DFT results

* the reaction MoOF3* → MoOF2* + F* on Mo(321): r²SCAN+rVV10//rev-vdW-DF2 (remark: the same calculation in rev-vdW-DF2 missed its lab check) activation energy from the adsorbed reactant 0.05 eV
* the reaction Rh(CH2CHCHCH)* → Rh* + CH2CHCHCH* on Rh(111): RPBE//rev-vdW-DF2 activation energy from the adsorbed reactant 0.60 eV
* H-transfer step from adsorbed CH3C(C)C(C)CH3 to the Ru(0001) surface, CH3C(C)C(C)CH3* → CH3C(C)C(C)CH2* + H*: r²SCAN+rVV10//rev-vdW-DF2 (remark: the same calculation in rev-vdW-DF2 missed its lab check) activation energy from the adsorbed reactant 0.73 eV
* N-transfer step from adsorbed CCN to the Ir(111) surface, CCN* → C2* + N*: RPBE//rev-vdW-DF2 activation energy from the adsorbed reactant 2.82 eV